Simulation summary

Crystal & Space group & System & Theory & E_vac − E_F [eV] \\
\hline
CaMgCu & P4/nmm & (100) surface, 4.2 Å film & HSE06 & 2.75 \\